Calculated properties

| compound | space group | case | theory | remark | defect formation enthalpy ΔH_f [eV] |
|---|---|---|---|---|---|
| HfZrO4 (hafnium zirconium oxide) | #115 | V_O^0 (next to 2 Zr), 24-atom cell, from the pure elements | SCAN | doubtful: it includes the strain energy of another functional's geometry | 6.54 |
| ScCu2N2Cl | #187 | Cl_N^0, 24-atom cell, from the pure elements | r²SCAN | doubtful: it includes the strain energy of another functional's geometry | -1.94 |
| orthorhombic PtSi | #62 | Si_Pt^0, 32-atom cell, Pt-rich | PBE | - | 4.36 |
| Cu2Sb-type MnAlGe | P4/nmm | neutral Al-on-Mn antisite, 24-atom cell, from the pure elements | PBEsol | - | 0.90 |